## Li2ThN2 (P-3m1)
DFT-r2SCAN results
calculated band gap: 2.61 eV

## LiHS (#40)
an optimally tuned hybrid results
calculated band gap: 6.44 eV

## GaAuMg (#129)
DFT-r2SCAN results
calculated band gap: 0.00 eV

## Ca₂Cs₃Br₄Cl₃ (#139)
r2SCAN0 results
calculated band gap: 6.88 eV